| Compound | System | Theory | Remark | ¹⁷O QCC (C_Q) [MHz] |
|---|---|---|---|---|
| amorphous In-Ga-Zn oxide (In:Ga:Zn = 5:1:6) | O atom (bonded to 2 In and 2 Zn; 2.87 Å from the defect) at an O vacancy holding two H (charge 0; as two H on metals; the missing O was bonded to 3 In; nearest metals In at 2.0 Å, In at 2.4 Å, In at 2.5 Å, In at 2.6 Å and In at 3.1 Å) | HSE06 on r²SCAN geometries | such values missed their lab check; a learned potential made the glass; includes a lasting rearrangement of the glass | -1.41 |